arsenic-antimony-selenium glass (17 at.% As, 33 at.% Sb and 50 at.% Se)
functional: r²SCAN+rVV10
remark: a learned potential made the glass; this method failed its lab check; its conductivities tend to be low
thermal conductivity at 600 K from Allen-Feldman theory: 0.171 W/(m·K)